Calculated properties

Within r²SCAN-D4//ωB97X-D3(BJ), the removal of CO from gaseous Mo(CO)4(N2) to leave Mo(CO)3(N2) (remark: not checked against measurements) is found to have a D_0 of 1.70 eV.
Within B2GP-PLYP-D3(BJ)//ωB97X-D3(BJ), the gas-phase dissociation ZnF(acac) → Zn(acac) + F (acac: acetylacetonato) (remark: not checked against measurements) is found to have a D_0 of 5.29 eV.
the fragmentation of RhO into rhodium and oxygen atoms in the vapor phase was studied in CCSD(T)//ωB97X-D3(BJ) (remark: not checked against measurements; some of this molecule's thresholds have a large triples correction; a ground state's spin is unsure; an atom's spin-orbit lowering may be too small), where its D_0 equals 4.11 eV.
Within PBE0-D3(BJ)//ωB97X-D3(BJ), GaHF → GaF + H (gas phase) (remark: not checked against measurements) is found to have a D_0 of 0.85 eV.